Ge$_{7}$C in P-43m, #215 / DFT (LDA) / empirically predicted hardness H$_{V}$ 8.039 GPa / longitudinal sound velocity v$_{l}$ (polycrystalline) 5.344 km/s / transverse sound velocity v$_{t}$ of the polycrystalline aggregate 3.081 km/s / Debye temperature Θ$_{D}$ from the average sound velocity 380.0 K
InGaAl3As5 in Cm / DFT-PBEsol / empirically predicted hardness H$_{V}$ 5.589 GPa / longitudinal sound velocity v$_{l}$ (polycrystalline) 5.128 km/s / transverse sound velocity v$_{t}$ of the polycrystalline aggregate 2.881 km/s / Debye temperature Θ$_{D}$ from the average sound velocity 331.6 K
Al8As3PSb4 in I-4m2 / DFT-PBEsol / empirically predicted hardness H$_{V}$ 5.098 GPa / longitudinal sound velocity v$_{l}$ (polycrystalline) 5.276 km/s / transverse sound velocity v$_{t}$ of the polycrystalline aggregate 2.949 km/s / Debye temperature Θ$_{D}$ from the average sound velocity 331.5 K
In$_{4}$AsN$_{3}$ in P-43m, #215 / r2SCAN+rVV10 / empirically predicted hardness H$_{V}$ 5.951 GPa / longitudinal sound velocity v$_{l}$ (polycrystalline) 4.972 km/s / transverse sound velocity v$_{t}$ of the polycrystalline aggregate 2.451 km/s / Debye temperature Θ$_{D}$ from the average sound velocity 311.3 K